Task: estimate the DFT (PBEsol) result for TiCo5S6 (P-31m).
Answer: polycrystalline transverse sound velocity 2.656 km/s and elastic-constant Debye temperature T_D 385.8 K

Task: estimate the r2SCAN meta-GGA result for Pd3Cu5 (Cmmm) (+0.8% uniaxial strain along [001]) (remark: doubtful).
Answer: density of states within about 0.2 eV of the Fermi energy 0.376 states/eV per atom

Task: estimate the SOGGA result for ordered K0.5Na0.5ZnAs (P-3m1).
Answer: formation energy -0.4 eV atom⁻¹

Task: estimate the DFT (PBEsol) result for CsRbSn2O3 (R-3m) (remark: without LO-TO splitting).
Answer: ω_max(Γ) 673 1/cm

Task: estimate the r2SCAN meta-GGA result for MgZnGaAl2 (I4mm).
Answer: phonon-limited basal-plane resistivity at room temperature 7.149 μΩ-cm, e-ph resistivity at room temperature (I ∥ c) 22.12 μΩ-cm, electron-phonon interaction constant lambda 0.412 and 300 K electron mean free path 15.75 nm

Q: What does AK13 give for Pb4Mg3Se2Te5 (R3m)?
A: The harmonic mean of the directional hole effective masses is 1.625 m₀.

Task: estimate the HSE06 hybrid DFT result for TaRhRu (P6_3/mmc).
Answer: lowest optical phonon frequency at Γ (imaginary shown as negative) 74.45 1/cm

Q: What does BLYP give for Mo2Rh3Ag3 (Amm2) (remark: doubtful: it includes the strain energy of another functional's geometry)?
A: The formation energy is 0.3 eV atom⁻¹.

Q: What does rVV10 give for SbPO2F6 (P-1) (remark: without LO-TO splitting)?
A: The ω_max(Γ) is 1136 1/cm.

Q: What does HSEsol give for ScSnSbTe4 (R3m)?
A: The calculated direct gap E_g,dir is 0.690 eV.

Task: estimate the MACE-MPA-0+D3(BJ) (machine-learned potential) result for ordered In0.5Ga0.5Se0.5Te0.5 (P3m1) (-1.5% equibiaxial strain in (0001), other strain components zero).
Answer: strain energy per atom 3.542 meV/atom and mean in-plane stress (negative in compression) -1.311 GPa

Q: What does r2SCAN+rVV10 give for SrGe2Br6 (C2/m) (remark: doubtful)?
A: The lowest optical phonon frequency at Γ (imaginary shown as negative) is -59.61 1/cm.

Q: What does PET-OMAD-S (machine-learned potential) give for SnPbGe2 (Pmc2_1) (biaxial ε_∥ = +0.8%, (001) plane)?
A: The strain energy per atom is 1.065 meV/atom and the mean in-plane stress (negative in compression) is 0.712 GPa.

Q: What does r2SCAN+D3(BJ) give for ordered Sc0.25In0.5Ga0.25N (C2/m) (biaxial ε_∥ = +1.5%, (010) plane)?
A: The ⟨ε_∞⟩ is 8.836 and the directionally averaged long-wavelength refractive index is 2.973.

Task: estimate the BEEF-vdW result for SnSi5 (I-4m2).
Answer: formation energy 0.1 eV atom⁻¹

Task: estimate the HSE06 hybrid DFT result for Au2InPd2Sb (P-4m2).
Answer: density of states within about 0.2 eV of the Fermi energy 0.405 states/eV per atom